DFT results

Q: What does RPBE ΔSCF on r²SCAN+rVV10 geometries give for a surface Pt atom (bonded to H and 9 Pt; 0.1 Å above the adsorbate-free surface's top heavy atom) beside reacted AsH3 (split into As (on Pt) and 3 × H (on Pt)) on clean Pt(111) (areal coverage of 0.94 per square nanometer) (remark: its lab check passed, but had no case like this; other products may be lower)?
A: The BE(Pt 4f7/2) relative to the Fermi edge with single-line experimental calibration is 71.56 eV and the Pt 4f7/2 BE shift from the substrate signal is 0.50 eV.